Ti2VMoC4 (space group R3m, #160) by GGA-PBEsol -> formation energy per atom -0.61 eV/atom